Computed values

Calculations on CaAl₂Te₄ (P4/nbm, No. 125) with DFT (PBEsol) yield an elastic tensor component C13 of 16.26 GPa, an elastic tensor component C33 of 83.96 GPa, an elastic tensor component C44 of 19.08 GPa, a VRH Poisson's ratio of 0.264, a longitudinal sound velocity vl (polycrystalline) of 3.358 km/s and a shear sound speed (polycrystalline) of 1.902 km/s.
Calculations on IrCu (P4/nmm, No. 129) with optB86b-vdW yield an elastic tensor component C13 of 183.6 GPa, an elastic tensor component C33 of 242.9 GPa, an elastic tensor component C44 of 137.6 GPa, a VRH Poisson's ratio of 0.296, a longitudinal sound velocity vl (polycrystalline) of 4.785 km/s and a shear sound speed (polycrystalline) of 2.576 km/s.
With DFT (PBEsol), we obtain for Pt₂CuB (P3̄m1, No. 164) an elastic tensor component C13 of 195.5 GPa, an elastic tensor component C33 of 228.6 GPa, an elastic tensor component C44 of 107.2 GPa, a Drude ħω_p (rms average over x, y and z) of 5.271 eV, an ωp (basal plane) of 4.673 eV and a Drude plasma energy ħω_p along the c axis of 6.299 eV.
Calculations on KYSSe (R3m, No. 160) with DFT (PBEsol) yield an elastic tensor component C13 of 24.06 GPa, an elastic tensor component C33 of 70.42 GPa, an elastic tensor component C44 of 26.80 GPa, a VRH Poisson's ratio of 0.237, a longitudinal sound velocity vl (polycrystalline) of 4.618 km/s and a shear sound speed (polycrystalline) of 2.710 km/s.
Calculations on RbLiCdS₂ (I4̄m2, No. 119) with DFT (PBEsol) yield an elastic tensor component C13 of 13.68 GPa, an elastic tensor component C33 of 43.38 GPa, an elastic tensor component C44 of 8.38 GPa, a VRH Poisson's ratio of 0.276, a longitudinal sound velocity vl (polycrystalline) of 3.507 km/s and a shear sound speed (polycrystalline) of 1.952 km/s.
With DFT (PBEsol), we obtain for NiCuAl₂ (P4/mmm, No. 123) an elastic tensor component C13 of 135.2 GPa, an elastic tensor component C33 of 191.2 GPa, an elastic tensor component C44 of 119.3 GPa, a VRH Poisson's ratio of 0.309, a longitudinal sound velocity vl (polycrystalline) of 6.387 km/s and a shear sound speed (polycrystalline) of 3.357 km/s.
With DFT (PBEsol), we obtain for YCuOS (R3̄m, No. 166) an elastic tensor component C13 of 77.05 GPa, an elastic tensor component C33 of 210.1 GPa, an elastic tensor component C44 of 53.60 GPa, a VRH Poisson's ratio of 0.304, a longitudinal sound velocity vl (polycrystalline) of 5.998 km/s and a shear sound speed (polycrystalline) of 3.180 km/s.
Calculations on MnNi₅ (P4/mmm, No. 123) with DFT (PBEsol) (remark: not the ground state) yield an elastic tensor component C13 of 156.6 GPa, an elastic tensor component C33 of 307.3 GPa, an elastic tensor component C44 of 159.1 GPa, a largest local spin magnetic moment μ_spin of 0.662 Bohr magnetons, a VRH Poisson's ratio of 0.260 and a longitudinal sound velocity vl (polycrystalline) of 6.169 km/s.
With optPBE-vdW, we obtain for In3GaAl2N6 (P3m1) an elastic tensor component C13 of 82.13 GPa, an elastic tensor component C33 of 301.2 GPa, an elastic tensor component C44 of 58.19 GPa, a VRH Poisson's ratio of 0.288, a Vickers hardness HV from an empirical formula of 10.77 GPa and a longitudinal sound velocity vl (polycrystalline) of 6.519 km/s.
With DFT (PBEsol), we obtain for In2Al4P3Sb3 (P3m1) an elastic tensor component C13 of 33.63 GPa, an elastic tensor component C33 of 119.5 GPa, an elastic tensor component C44 of 26.85 GPa, a VRH Poisson's ratio of 0.281, a Vickers hardness HV from an empirical formula of 4.740 GPa and a longitudinal sound velocity vl (polycrystalline) of 4.960 km/s.
With HSE06 hybrid DFT, we obtain for CaLiP (P6₃/mmc, No. 194) an elastic tensor component C13 of 24.92 GPa, an elastic tensor component C33 of 82.10 GPa, an elastic tensor component C44 of 44.91 GPa, a VRH Poisson's ratio of 0.174, a longitudinal sound velocity vl (polycrystalline) of 7.085 km/s and a shear sound speed (polycrystalline) of 4.451 km/s.
With DFT (PBEsol), we obtain for Sr₂PtAl (R3m, No. 160) an elastic tensor component C13 of 13.79 GPa, an elastic tensor component C33 of 26.91 GPa, an elastic tensor component C44 of 5.00 GPa, a VRH Poisson's ratio of 0.383, a longitudinal sound velocity vl (polycrystalline) of 2.633 km/s and a shear sound speed (polycrystalline) of 1.148 km/s.